Calculated properties

Cr4Ru8BeSn3 [Pm-3m, No. 221] by DFT-PBEsol (remark: not the ground state) => energy of mixing ΔE_mix (reference states: CrRu2Sn and CrRu2Be, both in space group Fm-3m) 44.88 meV atom⁻¹, G_VRH 102.4 GPa, E_Hill 269.0 GPa, Γ-point frequency of the computational cell's topmost phonon branch 375.1 cm⁻¹, Poisson's ratio (Voigt–Reuss–Hill average) 0.313, aggregate compressional wave velocity VP 6.025 km s⁻¹